First-principles data

compound & space group & system & method & remark & result \\
\hline
MnTiF6 & R-3 & neutral Ti vacancy, 32-atom cell & r2SCAN+rVV10 & - & total spin magnetic moment of the cell 16 μ_B; maximum spin magnetic moment on a single atom 4.064 μ_B \\
Ni3Sn-type InNi$_3$ & - & W on the In site, 1 out of 6 & hybrid DFT (HSE06) & doubtful: the average over energy may be far from the value at the Fermi level itself, and can even change the other way & electronic DOS in a window of about ±0.4 eV centered on the Fermi energy 0.374 states/eV per atom \\